Simulation summary

Calculations on the W_Ru-O_i pair in ruthenium (space group No. 194) (separated by 2.81 Å, 3 host atoms adjacent to both, 4 Ru around O, 96-site supercell) with RPBE on rescaled r2SCAN geometries (remark: not checked against measurements; the interaction reaches far, so further shells and periodic images may matter) yield a binding energy Eb (positive values indicate an attractive interaction) of -0.092 eV.